Computed values

[HSE03] Ba2AuP (Fm-3m): electron effective mass = 0.16 m_e